Simulation summary

Calculations on a Ga atom (bonded to 4 O at 1.79 to 1.90 Å) in InGaZnO4 in the amorphous state (defect-free, melt-quenched sample 4) with DFT (r2SCAN) (remark: such values missed their lab check; a learned potential made the glass) yield a quadrupole coupling C_Q of ⁷¹Ga of -24.3 MHz and a field-gradient asymmetry η of 0.30.